DFT results

DFT-r2SCAN run on Li4ScPd3 intermetallic in P4mm, No. 99 finished: density ρ = 5.24 g/cm^3, energy above the convex hull of competing phases = 33 meV/atom, E_coh = 3.30 eV per atom, electronic DOS g(EF) = 0.30 per eV per atom
HSE06+D3 run on NaTlTe (sodium thallium telluride) in P4/nmm, No. 129 finished: computed Eg^dir = 1.62 eV, density ρ = 6.59 g/cm^3, energy above the convex hull of competing phases = 16 meV/atom
at 1064 nm, r²SCAN carried to HSE06's gap by Miller's rule run on Pb4Hf3TeO13 in R3m, No. 160 finished: d_max at 1064 nm for E(2ω) ∥ E(ω) = 5.43 pm/V, d_powder(1064 nm) = 3.36 pm/V, d_eff²/n³ for phase-matched SHG at 1064 nm = 0.00 pm²/V²
DFT-r2SCAN run on Zr4CuAl intermetallic in I422, No. 97 finished: bandwidth of hyperbolic dispersion = 0.00 eV, CIE 1976 a,b chroma = 2, L* = 82, a* (CIE 1976 L*a*b*) = -1, CIELAB yellow-blue coordinate b* = 2, minimum plasma frequency over polarization directions = 2.20 eV
r²SCAN+rVV10 run on CaSb2 in C2/m finished: bandwidth of hyperbolic dispersion = 0.74 eV, CIE 1976 a,b chroma = 2, L* = 76.4, a* (CIE 1976 L*a*b*) = 2, CIELAB yellow-blue coordinate b* = 0.0, minimum plasma frequency over polarization directions = 1.83 eV
DFT-r2SCAN run on LiMn2Ni9 intermetallic in P4/mmm, No. 123 finished: shear elastic modulus = 85 GPa, Young's modulus of elasticity = 219 GPa
an optimally tuned hybrid (PBE-based, with a spin-orbit correction) run on In2AlP3 in Cc finished: computed energy difference ΔEg between the smallest direct and fundamental band gaps using the optimally tuned (OT) hybrid = 0.00 eV
DFT-r2SCAN run on Pd2NbAl intermetallic in Fm-3m, No. 225, (110) face finished: vacuum work function = 4.31 eV
DFT-r2SCAN run on Cs3Cr2Br9 (cesium chromium bromide) in P63/mmc, No. 194 finished: E_form = -1.57 eV per atom
DFT-HSE06 run on Au4Mo5O17 (gold molybdenum oxide) in P-1, No. 2 finished: net spin moment = 0.00 μB per atom
r²SCAN+rVV10 run on CaCdZn2Se4 (calcium cadmium zinc selenide) in I-4, No. 82 finished: net spin moment = 0.00 μB per atom
DFT-r2SCAN run on K2Sr(SO4)2 in C2 finished: high-frequency dielectric constant ε∞ = 2.48, frequency of the highest optical mode at the Γ point (LO–TO splitting included) = 1209 cm^-1
DFT-r2SCAN run on LiSnCl3 in R3c finished: density ρ = 3.01 g/cm^3, energy above the convex hull of competing phases = 7 meV/atom, E_coh = 3.25 eV per atom
r²SCAN+U run on C-type FeP3O9 finished: incompressibility = 57 GPa
r²SCAN with spin-orbit coupling run on GaAl2Te3 in C2/m finished: E_inv (r2SCAN, negative for inverted bands) = 1.76 eV
DFT-r2SCAN run on Zr4ON3 (201) in Cmmm, No. 65 finished: vacuum work function = 2.00 eV